Simulation summary

amorphous SiO2 with 4.1 OH per nm², etch step (*O)3Si(OH) + HI(g) → (*O)3SiI + H2O(g) (HI replacing OH), at a site where one Si atom starts bonded to O at 1.59, O at 1.61, O at 1.64, O at 1.65 Å, 1.45 nm² cell by transition-state theory on r2SCAN+rVV10 (remark: this method missed its lab check on barriers; a lower path may exist; one patch of a glass that a learned potential made; one site of one small amorphous model; the surface is metastable, as it has a lower form) → common logarithm of the reaction frequency per free site in s⁻¹ at 25 °C, gas supplied at 1 Torr -20.7, common logarithm of the reaction frequency per free site in s⁻¹ at 250 °C, gas supplied at 1 Torr -10.7, common logarithm of the reaction frequency per free site in s⁻¹ at 600 °C, gas supplied at 1 Torr -5.3, log10 k (k in s⁻¹) at 25 °C, starting from the adsorbed state -16.7, log10 k (k in s⁻¹) at 250 °C, starting from the adsorbed state -4.0, log10 k (k in s⁻¹) at 600 °C, starting from the adsorbed state 2.8
4H-SiC(000-1) with bilayer steps and an adsorbed H layer, reaction NH3(g) + H* → NH2* + H2(g) (exchange with a surface group; the two bonds swap partners) at a surface Si atom at a step's edge, 2.62 nm² slab cell by transition-state theory on r2SCAN+rVV10 (remark: not checked against measurements) → log10 of the number of barrier crossings per second per free site from the gas at 1 Torr, 1100 °C -4.6, log10 of the number of barrier crossings per second per free site from the gas at 1 Torr, 1350 °C -3.1, log10 of the number of barrier crossings per second per free site from the gas at 1 Torr, 1600 °C -2.1
H-terminated Si(001)-(2×1), reaction AsH3(g) + H* → AsH2* + H2(g) (exchange with a surface group; the two bonds swap partners) at a surface Si atom, 2.36 nm² slab cell by transition-state theory on HSE06-D3(BJ)//r2SCAN+rVV10 (remark: not checked against measurements) → log10 of the number of barrier crossings per second per free site from the gas at 1 Torr, 400 °C -10.3, log10 of the number of barrier crossings per second per free site from the gas at 1 Torr, 600 °C -7.2, log10 of the number of barrier crossings per second per free site from the gas at 1 Torr, 800 °C -5.2, log10 of the number of barrier crossings per second per free site from the gas at 1 Torr, 1000 °C -3.8, log10 k (s⁻¹) for barrier crossing from the adsorbed state, 400 °C -2.9, log10 k (s⁻¹) for barrier crossing from the adsorbed state, 600 °C 0.5
amorphous-phase AlF3, ligand transfer F* + HCl → Cl* + HF, which hands Cl to a top Al atom (originally bonded to 5 F), lateral cell area of 1.39 nm² by transition-state theory on rev-vdW-DF2//r2SCAN+rVV10 (remark: r2SCAN+rVV10 missed its lab check on barriers; a higher saddle may lie on the way; one site of one small amorphous model; the barrier may be largely the molecule's release from another site; the products lie above the transition state) → common logarithm of the reaction frequency per free site in s⁻¹ at 150 °C, gas supplied at 1 Torr 0.3, common logarithm of the reaction frequency per free site in s⁻¹ at 250 °C, gas supplied at 1 Torr 0.7, common logarithm of the reaction frequency per free site in s⁻¹ at 350 °C, gas supplied at 1 Torr 1.0, log10 k (k in s⁻¹) at 150 °C, starting from the adsorbed state 2.9, log10 k (k in s⁻¹) at 250 °C, starting from the adsorbed state 4.8, log10 k (k in s⁻¹) at 350 °C, starting from the adsorbed state 6.1
otherwise clean AlN(10-10), reaction In(CH3)3(g) + NH2* → NH(In(CH3)2)* + CH4(g) (exchange with a surface group; the two bonds swap partners) at a surface Al atom, a neighbouring N bears H, 1.23 nm² cell by transition-state theory on ωB97M-V//r2SCAN+rVV10 (remark: not checked against measurements; the reference surface relaxed to a lower form; the surface rearranged as it relaxed) → log10 of the number of barrier crossings per second per free site from the gas at 1 Torr, 1100 °C 1.2, log10 of the number of barrier crossings per second per free site from the gas at 1 Torr, 1350 °C 1.1, log10 of the number of barrier crossings per second per free site from the gas at 1 Torr, 1600 °C 1.0, log10 k (s⁻¹) for barrier crossing from the adsorbed state, 1100 °C 6.3, log10 k (s⁻¹) for barrier crossing from the adsorbed state, 1350 °C 7.3, log10 k (s⁻¹) for barrier crossing from the adsorbed state, 1600 °C 8.1
Si0.5Ge0.5(100)-(2×1), with one Cl on each dimer atom, etch step (*Ge)(*Si)(*SiCl)GeCl + HCl(g) → (*Ge)(*SiCl)GeCl2 + *SiH (HCl breaking the Ge-Si back bond), at the Ge that starts bonded to Cl at 2.16, Si at 2.41, Si at 2.47 and Ge at 2.44 Å, whose 2.41 Å bond breaks, 1.22 nm² cell by transition-state theory on HSE06-D3(BJ)//r2SCAN+rVV10 (remark: r2SCAN+rVV10 missed its lab check on barriers; a higher saddle may lie on the way; a lower path may exist; one random arrangement of the alloy; other bonds change too) → decadic logarithm of the barrier-crossing frequency per vacant site in s⁻¹ from the gas at 1 Torr and 25 °C -28.1, decadic logarithm of the barrier-crossing frequency per vacant site in s⁻¹ from the gas at 1 Torr and 250 °C -14.9, decadic logarithm of the barrier-crossing frequency per vacant site in s⁻¹ from the gas at 1 Torr and 600 °C -7.7, log₁₀ of the surface reaction rate constant k (s⁻¹) from the adsorbed state at 25 °C -22.0, log₁₀ of the surface reaction rate constant k (s⁻¹) from the adsorbed state at 250 °C -7.9
otherwise hydrogen-terminated silicon (001)-(2×1) with one tin atom just below the adsorption site, reaction SiH2Cl2(g) → SiH2Cl* + Cl* (dissociative adsorption) at the two atoms of one dimer (bare Si and bare Si), 2.36 nm² slab cell by transition-state theory on RPBE//r2SCAN+rVV10 (remark: r2SCAN+rVV10 missed its lab check on barriers) → log10 of the number of barrier crossings per second per free site from the gas at 1 Torr, 400 °C -1.0, log10 of the number of barrier crossings per second per free site from the gas at 1 Torr, 600 °C -0.4, log10 of the number of barrier crossings per second per free site from the gas at 1 Torr, 800 °C 0.0, log10 of the number of barrier crossings per second per free site from the gas at 1 Torr, 1000 °C 0.3
H-passivated Ge(110), reaction PH3(g) + H* → PH2* + H2(g) (exchange with a surface group; the two bonds swap partners) at a surface Ge atom, 1.36 nm² slab cell by transition-state theory on r2SCAN+rVV10 (remark: not checked against measurements) → log10 of the number of barrier crossings per second per free site from the gas at 1 Torr, 300 °C -14.0, log10 of the number of barrier crossings per second per free site from the gas at 1 Torr, 400 °C -11.4, log10 of the number of barrier crossings per second per free site from the gas at 1 Torr, 500 °C -9.5
amorphous Si3N4 with 4.3 NH2 and 4.3 NH per nm², etch step (*N)SiF3 + HCl(g) → *NH + SiClF3(g) (HCl breaking the last Si-N back bond; once the site has reacted with 2 HF), at the Si that starts bonded to F at 1.58, F at 1.58, F at 1.58 and N at 1.67 Å, whose 1.67 Å bond breaks, 1.16 nm² cell by transition-state theory on r2SCAN+rVV10 (remark: this method missed its lab check on barriers; its edge-sharing tetrahedra may be unusually reactive; one patch of a glass that a learned potential made; one site of one small amorphous model; the surface is metastable, as it has a lower form) → decadic logarithm of the barrier-crossing frequency per vacant site in s⁻¹ from the gas at 1 Torr and 25 °C -5.8, decadic logarithm of the barrier-crossing frequency per vacant site in s⁻¹ from the gas at 1 Torr and 250 °C -2.5, decadic logarithm of the barrier-crossing frequency per vacant site in s⁻¹ from the gas at 1 Torr and 600 °C -0.7, log₁₀ of the surface reaction rate constant k (s⁻¹) from the adsorbed state at 25 °C -0.8, log₁₀ of the surface reaction rate constant k (s⁻¹) from the adsorbed state at 250 °C 4.2, log₁₀ of the surface reaction rate constant k (s⁻¹) from the adsorbed state at 600 °C 6.8
hydroxylated In2O3 (bixbyite) (111), 3.4 bridging OH/nm^2, reaction O-ZnEt* + H2O → O-Zn(OH)* + C2H6 (co-reactant's ligand exchange; following O-H* + ZnEt2 → O-ZnEt* + C2H6; the grafted Zn is bonded to one O and one OH of the surface), 1.78 nm² slab cell by transition-state theory on rev-vdW-DF2//r2SCAN+rVV10 (remark: r2SCAN+rVV10 missed its lab check on barriers) → log10 of the number of barrier crossings per second per free site from the gas at 1 Torr, 100 °C -3.8, log10 of the number of barrier crossings per second per free site from the gas at 1 Torr, 200 °C -2.6, log10 of the number of barrier crossings per second per free site from the gas at 1 Torr, 300 °C -1.9, log10 of the number of barrier crossings per second per free site from the gas at 1 Torr, 400 °C -1.4, log10 k (s⁻¹) for barrier crossing from the adsorbed state, 100 °C -3.7, log10 k (s⁻¹) for barrier crossing from the adsorbed state, 200 °C -0.2
Si0.75Ge0.25(001)-2×1 with Cl surface coverage, in-plane lattice constant fixed to that of Si (ε = −1.0%), reaction SiCl2(g) + Cl* → SiCl3* (insertion in a surface bond) at a surface Si atom, 2.36 nm² slab cell by transition-state theory on HSE06-D3(BJ)//r2SCAN+rVV10 (remark: not checked against measurements; one random arrangement of the alloy) → log10 of the number of barrier crossings per second per free site from the gas at 1 Torr, 400 °C 1.0, log10 of the number of barrier crossings per second per free site from the gas at 1 Torr, 600 °C 1.1, log10 of the number of barrier crossings per second per free site from the gas at 1 Torr, 800 °C 1.2, log10 of the number of barrier crossings per second per free site from the gas at 1 Torr, 1000 °C 1.3, log10 k (s⁻¹) for barrier crossing from the adsorbed state, 400 °C 9.3, log10 k (s⁻¹) for barrier crossing from the adsorbed state, 600 °C 9.8
clean Si(001)-2×1, with one Sb atom just under the site, reaction SiH2Cl2(g) → SiHCl2* + H* (dissociative adsorption) at the two atoms of one dimer (bare Si and bare Si), 2.36 nm² cell by transition-state theory on HSE06-D3(BJ)//r2SCAN+rVV10 (remark: r2SCAN+rVV10 missed its lab check on barriers; its electronic state is in doubt) → log10 of the number of barrier crossings per second per free site from the gas at 1 Torr, 400 °C 2.9, log10 of the number of barrier crossings per second per free site from the gas at 1 Torr, 600 °C 2.6, log10 of the number of barrier crossings per second per free site from the gas at 1 Torr, 800 °C 2.4, log10 of the number of barrier crossings per second per free site from the gas at 1 Torr, 1000 °C 2.3, log10 k (s⁻¹) for barrier crossing from the adsorbed state, 400 °C 10.2, log10 k (s⁻¹) for barrier crossing from the adsorbed state, 600 °C 10.6